Calculated properties

r²SCAN ΔSCF gives In-Ga-Zn oxide (amorphous, 2:1:2 metal atomic ratio) (defect-free, quenched sample 7) (remark: such values missed their lab check; a learned potential made the glass) a change in the mean O 1s − In 3d binding energy difference relative to crystalline In₂O₃ of 0.15 eV, a shift in mean XPS binding energy difference (O 1s − Ga 2p), referenced to crystalline β-phase Ga₂O₃ of -0.39 eV and a change in the mean O 1s − Zn 2p binding energy difference relative to crystalline ZnO of -0.40 eV.
r²SCAN ΔSCF predicts that non-crystalline In-Zn oxide of metal composition In:Zn = 1:3 (defect-free, quenched sample 5) (remark: such values missed their lab check; a learned potential made the glass) has a change in the mean O 1s − In 3d binding energy difference relative to crystalline In₂O₃ of 0.06 eV and a change in the mean O 1s − Zn 2p binding energy difference relative to crystalline ZnO of -0.44 eV.